Simulation summary

crystal & symmetry & method & E$_{ads}$(N) from RPBE [eV] \\
\hline
(0 1 1) orthorhombic Pr$_{3}$Cu$_{4}$Sn$_{4}$ surface & Immm & RPBE & 0.37 \\
(1 1 $\bar{2}$) monoclinic Mn$_{3}$Ga$_{4}$ surface & C2/m & RPBE & 0.05 \\